Computed values

With r2SCAN meta-GGA, we obtain for Zn7S2Se2Te3 (space group R3m) a formation energy from the elements of -0.7 eV atom⁻¹.

Calculations on Tl2PdF3Br (space group Amm2) with GAM (remark: doubtful: it relaxed to a cell whose proportions differ from the given one's by over 8%) yield a formation energy from the elements of -1.5 eV atom⁻¹.

Calculations on TiTaNb2Mo4 (space group R-3m) with r2SCAN meta-GGA yield a formation energy from the elements of -0.1 eV atom⁻¹.

Calculations on CaAs2 (space group P21/m) with HSE06 hybrid DFT (remark: doubtful: it includes the strain energy of another functional's geometry) yield a formation energy from the elements of -0.8 eV atom⁻¹.

With r2SCAN+D3(BJ), we obtain for Bi3Sb3WO12 (space group R3) a formation energy from the elements of -1.6 eV atom⁻¹.

Calculations on TiPtCu2 (space group Cmcm) with LAK (remark: doubtful: it includes the strain energy of another functional's geometry) yield a formation energy from the elements of -0.4 eV atom⁻¹.

With LAK, we obtain for ZrTaNb2Ge2 (space group P4mm) (remark: doubtful: it includes the strain energy of another functional's geometry) a formation energy from the elements of -0.5 eV atom⁻¹.

With HSE06 hybrid DFT, we obtain for NaKSeO4 (space group I-4) a formation energy from the elements of -1.4 eV atom⁻¹.

With optB88-vdW, we obtain for TiAlSi (space group P-62m) (remark: doubtful: it includes the strain energy of another functional's geometry) a formation energy from the elements of -0.4 eV atom⁻¹.

With DFT (PBEsol), we obtain for cobalt digermanide (space group Fm-3m) a formation energy from the elements of -0.2 eV atom⁻¹.

With PET-MAD-S 1.6+D3(BJ) (machine-learned potential), we obtain for InCu2PSe4 (space group I-42m) a formation energy from the elements of -0.2 eV atom⁻¹.

Calculations on Mg2HgZn2Te5 (space group R3m) with r2SCAN meta-GGA yield a formation energy from the elements of -0.7 eV atom⁻¹.

With r2SCAN+D3(BJ)-ATM, we obtain for Ca2ThS4 (space group Cmmm) a formation energy from the elements of -2.4 eV atom⁻¹.

With DFT (PBEsol), we obtain for In2B3As4Sb (space group Cm) a formation energy from the elements of 0.2 eV atom⁻¹.

With DFT (PBEsol), we obtain for SrLaAg2Ge2 (space group P-3m1) (remark: doubtful: it relaxed to a cell whose proportions differ from the given one's by over 8%) a formation energy from the elements of -0.6 eV atom⁻¹.

Calculations on Cs2KRbS2 (space group P-4m2) with r2SCAN+rVV10 yield a formation energy from the elements of -1.3 eV atom⁻¹.